First-principles data

compound & space group & system & method & remark & substitution energy E$_{sub}$ [eV] \\
\hline
rhombohedral VO & R$\bar{3}$m & Cr on the vanadium site, 1 in every 16 substituted & DFT (PBE) & - & 1.02 \\
rutile IrO$_{2}$ & - & P on the O site, 1 in every 16 substituted & DFT (PBEsol) & doubtful: it includes the strain energy of another functional's geometry & 2.41 \\
hexagonal NbMoSe$_{4}$ & P$\bar{6}$m2 & Sb on the Se site (next to 3 Nb), 1 in every 16 substituted & PET-OMat-S (machine-learned potential) & doubtful: it includes the strain energy of another functional's geometry & 1.90 \\
trigonal Sn$_{3}$GeSe$_{8}$ & P$\bar{3}$m1 & vanadium on the Sn site (site 1 of 2), 1 in every 9 substituted & PET-OMat-S+D3(BJ) (machine-learned potential) & - & -0.47 \\
WSe$_{2}$ & - & vanadium on the W site in a sheet, 1 in every 12 substituted & DFT (LDA) & - & -0.20 \\
rhombohedral Ag$_{2}$Nb$_{4}$O$_{11}$ & R3c & Cl on the O site (site 5 of 5), 1 in every 22 substituted & DFT (PBEsol) & - & 4.13 \\
rhombohedral PdNi & R$\bar{3}$m & Zn on the Ni site, 1 in every 16 substituted & DFT (PBEsol) & - & -1.07 \\
4H-SiC & P6$_{3}$mc & N on the C site (site 2 of 2), 1 in every 16 substituted & DFT (PBEsol) & - & -0.26 \\
In4TeSe2S & P3m1 & Br substituting for Se (site 2 of 2), 1 in 8 & PBE+D3(BJ) & - & 0.36 \\
TiPtSe2Te2 & P-3m1 & Al substituting for Pt, 1 in 4 & r²SCAN+D3(BJ) & - & 0.11 \\
cubic ZrOS & - & Se on the S site, 1 in every 8 substituted & WC & doubtful: it includes the strain energy of another functional's geometry & 0.58 \\
alpha-Ge$_{3}$N$_{4}$ & - & In on the Ge site (site 2 of 2), 1 in every 12 substituted & PBE+D3(BJ) & doubtful: it includes the strain energy of another functional's geometry & 2.89 \\
rhombohedral InAlNSb & R3m & Se on the Sb site, 1 in every 7 substituted & PET-MAD-S 1.6 (machine-learned potential) & - & -1.71 \\
hexagonal MoSSe & P$\bar{6}$m2 & Nb on the Mo site (next to 6 S), 1 in every 8 substituted & r²SCAN+rVV10 & doubtful: it includes the strain energy of another functional's geometry & -0.81 \\
β-Y$_{2}$Si$_{2}$O$_{7}$ & C2/m & Bi on the Si site, 1 in every 6 substituted & DFT (PBE) & doubtful: it includes the strain energy of another functional's geometry & 7.38 \\
tetragonal Mg$_{2}$SnSiN$_{4}$ & I$\bar{4}$ & Bi on the Mg site (site 2 of 2), 1 in every 8 substituted & PET-OMat-S (machine-learned potential) & - & 4.63 \\
HfTi3O8 & Cm & Bi substituting for Ti (site 1 of 3), 1 in 9 & SevenNet-l3i5+D3(BJ) (machine-learned potential) & - & 6.57 \\
tetragonal Ge$_{5}$HfN$_{8}$ & I$\bar{4}$ & Sb on the Ge site (site 2 of 2), 1 in every 10 substituted & DFT (PBEsol) & - & 2.21 \\
Ag5CuSn2 & Pm & Li substituting for Ag (site 1 of 5), 1 in 20 & DFT (r2SCAN) & doubtful: it includes the strain energy of another functional's geometry & -0.82 \\
rhombohedral PtTe & R$\bar{3}$m & Bi on the Pt site, 1 in every 14 substituted & DFT (PBE) & doubtful: it includes the strain energy of another functional's geometry & 1.20 \\
trigonal InGa$_{2}$Al$_{3}$N$_{6}$ & P3m1 & Sn on the Ga site (site 2 of 2), 1 in every 6 substituted & SevenNet-l3i5 (machine-learned potential) & - & 2.15 \\
hexagonal WMoSe$_{4}$ & P$\bar{6}$m2 & Fe on the Mo site, 1 in every 4 substituted & rev-vdW-DF2 & - & 2.25 \\
monoclinic Hf$_{4}$ZrN$_{5}$ & C2/m & C on the N site (site 3 of 3), 1 in every 15 substituted & DFT (PBE) & doubtful: it includes the strain energy of another functional's geometry & 0.97 \\
CsAgBr2 & P21/m & S substituting for Br (4-fold site), 1 in 16 & LAK & doubtful: it includes the strain energy of another functional's geometry & 2.02 \\
trigonal NbWSe$_{2}$Te$_{2}$ & P3m1 & I on the Te site (site 1 of 4), 1 in every 12 substituted & MACE-MPA-0 (machine-learned potential) & doubtful: it includes the strain energy of another functional's geometry & 1.01 \\
zinc-blende InP & F-43m & Ga substituting for In, 1 in 16 & revPBE+D3(BJ) & doubtful: it includes the strain energy of another functional's geometry & -0.39 \\
tetragonal ThSiS & I4/mmm & O on the S site, 1 in every 10 substituted & DFT (r2SCAN) & doubtful & -0.85 \\
rock-salt PbSe & Fm-3m & Ga substituting for Pb, 1 in 16 & r²SCAN+rVV10 & doubtful: it includes the strain energy of another functional's geometry & 1.28 \\
monoclinic Cd$_{3}$Hg$_{3}$STe$_{5}$ & Cm & Cu on the Hg site (site 1 of 3), 1 in every 9 substituted & DFT (PBEsol) & - & 0.54 \\
In2Al2P3As & Pmm2 & Zn substituting for Al (next to 4 P), 1 in 8 & DFT (PBE) & doubtful & 1.28 \\
Se & Pbam & Cl substituting for Se, 1 in 32 & DFT (PBE) & - & -0.06 \\
hexagonal Hg & P6/mmm & Mg on a lattice site (11-fold site), 1 in every 27 substituted & DFT (PBEsol) & doubtful & -0.51 \\